Relaxed structures from a DFT study of the reaction H2O* + Cl* → HCl* + OH* on Mo(110) precovered with 8.9 Cl per nm²

They can include metastable forms and reference structures, such as a clean host or a free molecule. Learned potentials proposed many of the starting structures, and made any amorphous part.

A slab (Cl10Mo64), relaxed in rev-vdW-DF2 with the first 32 atoms held:
74
Lattice="10.9074 0 0 -3.6358 10.2836 0 0 0 25" pbc="T T F"
Mo 0 0 6
Mo 2.727 0 6
Mo 5.454 0 6
Mo 8.181 0 6
Mo -0.909 2.571 6
Mo 1.818 2.571 6
Mo 4.545 2.571 6
Mo 7.272 2.571 6
Mo -1.818 5.142 6
Mo 0.909 5.142 6
Mo 3.636 5.142 6
Mo 6.363 5.142 6
Mo -2.727 7.713 6
Mo 0 7.713 6
Mo 2.727 7.713 6
Mo 5.454 7.713 6
Mo 0.909 1.285 8.226
Mo 3.636 1.285 8.226
Mo 6.363 1.285 8.226
Mo 9.089 1.285 8.226
Mo 0 3.856 8.226
Mo 2.727 3.856 8.226
Mo 5.454 3.856 8.226
Mo 8.181 3.856 8.226
Mo -0.909 6.427 8.226
Mo 1.818 6.427 8.226
Mo 4.545 6.427 8.226
Mo 7.272 6.427 8.226
Mo -1.818 8.998 8.226
Mo 0.909 8.998 8.226
Mo 3.636 8.998 8.226
Mo 6.363 8.998 8.226
Mo -0.006 7.717 10.343
Mo 5.458 0 10.441
Mo 8.178 0.009 10.45
Mo 7.267 2.574 10.357
Mo 9.988 2.57 10.449
Mo -1.817 5.138 10.441
Mo 1.839 2.565 10.511
Mo 4.551 2.554 10.457
Mo 0.91 5.142 10.515
Mo 6.381 5.141 10.457
Mo -2.717 7.697 10.465
Mo 2.727 7.712 10.516
Mo 5.466 7.694 10.511
Mo -3.625 10.276 10.472
Mo -0.891 10.279 10.465
Mo 3.611 5.159 10.568
Mo 6.516 1.388 12.543
Mo 8.135 3.679 12.543
Mo -0.755 6.58 12.533
Mo 0.816 8.803 12.533
Mo 0.824 1.342 12.605
Mo 5.48 3.837 12.632
Mo -1.836 9.011 12.624
Mo 6.28 9.059 12.605
Mo 3.731 1.189 12.742
Mo 9.22 1.194 12.682
Mo 2.756 3.814 12.665
Mo 0.02 3.885 12.686
Mo 4.594 6.413 12.665
Mo 7.393 6.371 12.741
Mo 3.615 8.968 12.687
Mo 1.924 6.352 13.039
Cl -1.781 5.108 14.329
Cl 1.866 10.258 14.328
Cl 2.041 0.503 14.568
Cl 7.982 2.07 14.622
Cl 4.119 2.9 14.59
Cl 5.911 5.434 14.59
Cl 7.478 8.194 14.567
Cl 1.425 4.476 14.702
Cl 3.527 7.446 14.702
Cl 0.301 7.499 14.654
